Simulation summary

Formula & Space group & System & Functional & Remark & Substitution energy [eV] \\
\hline
Fe3Ge & Pm-3m & Ni substituting for Fe, 1 in 24 & r2SCAN+rVV10 & doubtful: it includes the strain energy of another functional's geometry & 0.06 \\
cubic FeSi & Pm-3m & Ta_Fe, 1/16 substitution & DFT-PBEsol & - & 3.17 \\
monoclinic WMo9Ge6 & C2 & Nb_Mo (6-fold site), 1/18 substitution & DFT (r2SCAN) & - & -0.44 \\
rhombohedral FrPbF3 & R3c & In_Pb, 1/6 substitution & DFT-PBEsol & - & 0.89 \\
trigonal InGa3As3Sb & P3m1 & Si_Ga (next to 1 As and 3 Sb), 1/12 substitution & PET-OMat-S+D3(BJ) (machine-learned potential) & - & 0.73 \\
Zn4S3Te & Cm & As substituting for S (site 5 of 6), 1 in 12 & MACE-MPA-0+D3(BJ) (machine-learned potential) & - & 1.85 \\
L12 Ni3Ge & - & Si_Ge, 1/8 substitution & SOGGA & - & -0.75 \\
monoclinic Ge4Si & Cm & B_Si (site 2 of 2), 1/6 substitution & PET-MAD-S 1.6+D3(BJ) (machine-learned potential) & - & 0.54 \\